First-principles data

formula; system; functional; remark; Bader charge on the attacked S atom [e]; partial charge (Bader) on the leaving S [e]
glassy GeS2; reaction S-S + H2 → S-H + H-S of one molecule with one S-S bond, at one 2.06 Å bond picked for a low transition state, for a low product and as typical, with the attacked S bonded to 1 S and 1 Ge, and the leaving S to 1 S and 1 Ge at an angle of 101° to the bond, before the molecule comes; r2SCAN+rVV10; a learned potential made the glass; -0.30; -0.30